{"formula": "O vacancy in the near-interface region of SiO2 on strained Si0.75Ge0.25(001) (matched to Si)", "case": "0.9 Å into the Si0.75Ge0.25 from interface 1, total charge 0, reaction: Si-Si + HCl → Si-Cl + H-Si", "xc": "r²SCAN+rVV10", "remark": "one path at one site in one model; an end point may not be fully relaxed; more than one step, with one saddle converged; not checked against measurements", "saddle-point energy relative to the neutral site and HCl at infinite separation [eV]": 0.78}
{"formula": "Si_C near the SiO2/4H-SiC polar-face interfaces (model 3)", "case": "depth 0.5 Å in 4H-SiC from interface 2, C-face (000-1) 4H-SiC/SiO2, 4-fold Si-coordinated site", "xc": "r²SCAN", "remark": "one site in one model; one charge is only metastable; includes a wider rearrangement of the stack; not converged with the cell's size; the same calculation in HSE06 missed its lab check", "ε(+2/+1) − E_VBM, 4H-SiC [eV]": -0.95}
{"formula": "supported 5-atom Mg cluster on adsorbate-free C54-TiSi2(001)", "case": "minimum-energy configuration found, non-reacted with the surface", "xc": "RPBE", "remark": "the same calculation in r2SCAN+rVV10 missed its lab check; rests on an intact structure that is metastable against reacting with the surface; the thin slab distorts; the surface is metastable, as it has a lower form", "per-atom dissociation energy of the supported cluster into isolated adatoms [eV]": 0.47, "dissociation energy for loss of one atom as an isolated adatom [eV]": 0.57, "formation energy per metal atom (reference: bulk metal) [eV]": 0.16, "Eb = (E_slab + n E_atom − E_cluster/slab)/n [eV]": 1.17, "dissociation energy into adsorbed 3-atom and 2-atom clusters [eV]": 0.70}
{"formula": "wurtzite GaN", "sg": "P63mc", "case": "Cd on Ga's site next to Cd on Ga's site, net spin 3 μB at charge +1 and 2 μB at charge 0", "xc": "HISS + one-dimensional multiphonon theory with HSE06 coupling", "remark": "the spin is unsure; such values missed their lab check badly, and real capture can be far faster", "σp (direct multiphonon, 300 K, q = 0) [cm²]": 1.7e-14}
{"formula": "polar orthorhombic (Pca21) HfO2 with Y on 6.25% of the cation sites and compensating vacancies on 1.56% of the O sites, with the dopants filling adjacent cation planes in turn, normal to the polar phase's c axis", "case": "stress-free, Hf30Y2O63 cell, lowest unconstrained path found for polarization reversal in 32 formula units", "xc": "HSE06 on r²SCAN+rVV10 geometries", "calculated Eg (at the transition state) [eV]": 5.48}
{"formula": "monoclinic O2Zr", "case": "As_O, oxygen site having 3 zirconium neighbours, mean distance 2.09 Å, excess of spin-up over spin-down worth 0 μB at charge +1 and 1 μB at charge 0, charge +1 relaxed to a metastable form", "xc": "r²SCAN + one-dimensional multiphonon theory with HSE06 coupling", "remark": "it has rearranged away from the named sites; a lower electronic state was found; one charge is never the lowest (negative U); the carrier changes its orbital on the way; from an extrapolated curve; near or past the s-wave limit, so it only shows fast capture; such values missed their lab check badly, and real capture can be far faster", "direct MPE electron capture cross section at 300 K (initial charge +1) [cm²]": 1.5e-13}
{"formula": "O_i near the SiO2/Si(001) interface in model 3", "case": "on the a-SiO2 side, 2.4 Å from interface 1, bonds to Si: 2 at charge 0, 2 at charge -2", "xc": "TASK", "remark": "one site in one model; the defect moves or rebonds away from this site; its depth differs with its charge; the same calculation in HSE06 missed its lab check", "Fermi energy relative to the Si VBM at which charge states -1 and -2 are equally stable [eV]": 0.52}
{"formula": "amorphous In-Zn oxide (In:Zn = 1:2)", "case": "O atom (bonded to 1 In and 3 Zn at 1.94 to 2.10 Å) (the higher in coupling of 2 such), defect-free, quenched sample 4", "xc": "r²SCAN with semicore states", "remark": "such values missed their lab check; a learned potential made the glass", "nuclear quadrupole coupling constant C_Q of ¹⁷O [MHz]": -1.40}